DFT results

r²SCAN gives In2O3 (Ia-3) with As on 3.12% of the In sites (9.5×10²⁰ cm⁻³) (periodic array of neutral dopants, site beside 6 O, at the undoped r2SCAN lattice, third-lowest competing form, site symmetry 2) (remark: not checked against measurements) an energy relative to the preferred form with site symmetry 1 of 0.10 eV, a mean nearest-neighbor distance of As of 2.193 Å, a shortest nearest-neighbor distance of As of 1.916 Å, a longest nearest-neighbor distance of As of 2.390 Å and a displacement of As from the lattice site of 0.14 Å.